- B2 LiHg(110) slab, film 11.5 angstroms in thickness: r2SCAN N(E) within ~0.2 eV of E_F 0.373 states/eV per atom
- NiAg2Cu2Al5 (#8), Zn atom occupying an Al lattice site (ZnAl) (next to 4 Ag, 1 Cu and 1 Ni), 1 in every 15 substituted: MACE-MPA-0 (machine-learned potential) energy of substitution 0.2 eV
- HfSiC2 (R3m), neutral H interstitial, 28-atom cell: r2SCAN largest displacement magnitude among host-lattice atoms 0.142 Å
- In3PAsSb (P3m1): PBEsol mean atomic volume 29 Å^3/atom